Simulation summary

Compound & Space group & System & Method & Remark & Result \\
\hline
HgZnSe2 & P3m1 & P3m1 order with 12% unlike pairs & r²SCAN & - & formation energy -0.51 eV per atom \\
Li2NF & P-6m2 & - & SevenNet-l3i5 (machine-learned potential) & without LO-TO splitting & highest zone-center phonon 1391 cm⁻¹ \\
ilmenite-type LiTaO3 & R-3 & - & GGA-PBEsol & doubtful: it includes the strain energy of another functional's geometry & energy relative to the C2/c structure -10.24 meV/atom \\
Ti4MoN5 & C2/m & -1% biaxial strain in the (001) plane & GGA-PBEsol & - & lattice constant a 9.825 Å; lattice constant b 2.938 Å; lattice constant c 7.397 Å; density 6.402 g/cm³; mean distance to the nearest neighbour 2.070 Å; shortest distance from Ti to its first shell of neighbours 2.053 Å \\
Ag5InSnSb & Pmm2 & +1.5% biaxial strain in the (001) plane & DFT-LDA & - & density of states within about 0.2 eV of the Fermi level 0.288 states/eV per atom; energy relative to the unstrained cell 1.581 meV/atom; mean in-plane stress, positive in tension 1.177 GPa \\
CdMnTe2 & Cm & +1.5% uniaxial strain along [010] & GGA-PBEsol & doubtful & hole mass (harmonic mean over directions) 0.374 m_e \\
Na2Sb2TeSe3 & Pm & - & GGA-PBEsol & without LO-TO splitting & highest zone-center phonon 187 cm⁻¹ \\
cubic BaSnO3 & - & +1% uniaxial strain along [001] & GGA-PBEsol & doubtful & hole mass (harmonic mean over directions) 0.973 m_e \\
La2FeScO6 & P4/mmm & at 20 GPa & HSE & - & magnetic moment 0.20 μB per atom \\
InAlS3 & R3c & -1% biaxial strain in the (0001) plane & PBE0@PBE & - & calculated smallest direct gap 3.534 eV \\
BiFeS3 & R3m & - & revPBE & - & density of states within about 0.2 eV of the Fermi level 0.681 states/eV per atom; spin polarisation near the Fermi level -56.04 %; largest spin moment on one atom 2.510 μB \\
FePdPtNi & Pmmm & - & PET-OMat-S (machine-learned potential) & - & shear modulus (Hill average) 84.57 GPa; Young's modulus (Hill average) 210.9 GPa \\